Sr2La2CoTe2O12 (R-3) / HSE06 / mean distance to the nearest neighbour: 2.049 Å / lattice constant c: 27.01 Å / mean distance from Sr to its 6 nearest neighbours: 2.582 Å
Co8Si(110) surface (I4/mmm), film thickness 10.4 Å / r2SCAN / mean distance to the nearest neighbour: 2.444 Å / distance between the film's outermost nuclei: 8.681 Å / shortest distance between two atoms: 2.438 Å
CaAu4Cd2 (I4/mmm), (100) surface, 3.5 Å film / r2SCAN / mean distance to the nearest neighbour: 2.824 Å / distance between the film's outermost nuclei: 2.743 Å / shortest distance between two atoms: 2.719 Å
NbGeTe4 (Cmc21), atomically thin sheet, 2-layer-thick film / r2SCAN+D3(BJ) / mean distance to the nearest neighbour: 2.736 Å / height between the outermost atoms: 15.33 Å / mean spacing of the layers: 8.092 Å
L21 YCu2In(110) surface, film thickness 9.2 Å / r2SCAN (remark: doubtful: the cells may differ in a second way, such as a distortion that only some of them made, so their differences needn't come from the stated change) / mean distance to the nearest neighbour: 2.716 Å / distance between the film's outermost nuclei: 8.106 Å / shortest distance between two atoms: 2.555 Å
BaPdO3(10-10) surface (P63mc), film thickness 4.9 Å / HSE06 / mean distance to the nearest neighbour: 2.131 Å / distance between the film's outermost nuclei: 2.998 Å / shortest distance between two atoms: 1.996 Å
WAl(001) surface (Fd-3m), film thickness 10.9 Å / r2SCAN / mean distance to the nearest neighbour: 2.659 Å / distance between the film's outermost nuclei: 9.416 Å / shortest distance between two atoms: 2.620 Å
Ra2Sn(111) surface (Fm-3m), film thickness 19.6 Å / HSE06 / mean distance to the nearest neighbour: 3.750 Å / distance between the film's outermost nuclei: 17.60 Å / shortest distance between two atoms: 3.744 Å
Rb2NaRhCl6(11-20) surface (P-3m1), film thickness 10.4 Å / HSE06 / mean distance to the nearest neighbour: 2.570 Å / distance between the film's outermost nuclei: 10.29 Å / shortest distance between two atoms: 2.334 Å
Ca2PtO4(100) surface (Pbam), film thickness 5.7 Å / HSE06 / mean distance to the nearest neighbour: 2.056 Å / distance between the film's outermost nuclei: 4.850 Å / shortest distance between two atoms: 1.986 Å
NbCoB2 (Pnma), (010) surface, 6.3 Å film / r2SCAN / mean distance to the nearest neighbour: 1.965 Å / distance between the film's outermost nuclei: 4.760 Å / shortest distance between two atoms: 1.776 Å
Ru2NiCu(110) surface (P4/mmm), film thickness 3.6 Å / r2SCAN / mean distance to the nearest neighbour: 2.440 Å / distance between the film's outermost nuclei: 1.775 Å / shortest distance between two atoms: 2.384 Å
YZrZn2, film with its surfaces parallel to the (110) planes, around 7 Å in thickness, indices relative to the ordered structure's axes, outermost Y exchanged for Dy / PBEsol / mean distance to the nearest neighbour: 2.842 Å / height between the outermost atoms: 5.426 Å / distance from a replaced site to the nearest atom of the rest of the film: 3.101 Å
Mg5Sb(100) surface (Cmmm), film thickness 4.4 Å / r2SCAN / mean distance to the nearest neighbour: 3.102 Å / distance between the film's outermost nuclei: 2.934 Å / shortest distance between two atoms: 3.091 Å
Hf6ZnSn2, film with its surfaces parallel to the (10-10) planes, around 13 Å in thickness, indices relative to the ordered structure's axes, outermost Sn exchanged for In / PBEsol / mean distance to the nearest neighbour: 2.807 Å / height between the outermost atoms: 11.44 Å / distance from a replaced site to the nearest atom of the rest of the film: 2.972 Å
strontium arsenide(100) surface (Immm), film thickness 6.8 Å / r2SCAN / mean distance to the nearest neighbour: 3.007 Å / distance between the film's outermost nuclei: 4.725 Å / shortest distance between two atoms: 2.938 Å